DFT results

Formula	Space group	System	Theory	Remark	Result	experiment
S6Sn2Ti	P-3m1, No. 164	-	PET-OMat-S+D3(BJ) (machine-learned potential)	-	atomic volume 21 Å^3/atom	-
S2Se2VZr	P-3m1, No. 164	-	PBE+D3(BJ)	-	atomic volume 20 Å^3/atom	-
B2 RhAl	Pm-3m	-	AM05	-	atomic volume 13 Å^3/atom	-
NaLi2NiF6	P21/c	-	PBE+U	-	ΔHf -2.7 eV per atom	-
GeNbO8Zr2	P-4m2, No. 115	-	PBEsol	-	ΔHf -2.7 eV per atom	-
CdHgTe2	R3m, No. 160	-1.5% uniaxial strain along [1-100]	PBEsol	-	mean transverse strain ε_trans 0.522 %	-
PbGe2	P-3m1	-	LDA	-	lowest Γ-point phonon frequency excluding acoustic modes (imaginary reported as negative) 30.85 cm-1	-
B1 AsY	-	-1.5% uniaxial strain along [001]	PBE	-	lowest Γ-point phonon frequency excluding acoustic modes (imaginary reported as negative) 174.1 cm-1	-
O2V	I4/mmm, No. 139	+0.5% biaxial strain in the (100) plane	r²SCAN	-	cell length c 5.822 Å; density 1.964 g/cm^3; ⟨dNN⟩ 1.769 Å; shortest V–neighbor distance in the first coordination shell 1.768 Å; longest V bond length in the first coordination shell 1.772 Å; relative change in the (100) interplanar spacing -1.179 %	unstrained O2V (P21/c): density 4.654 g/cm³
CoNi2Pt3Si3	P3m1, No. 156	-	MACE-MPA-0 (machine-learned potential)	-	lowest Γ-point phonon frequency excluding acoustic modes (imaginary reported as negative) 33.36 cm-1	-
GeSi7	R3, No. 146	-1.5% biaxial strain in the (0001) plane	GFN1-xTB (tight binding)	-	atomic volume 20 Å^3/atom	-
SiO2	Fd-3m	at 4.5 GPa	rev-vdW-DF2	doubtful	hole eff. mass (directional harmonic avg.) 1.502 mₑ	-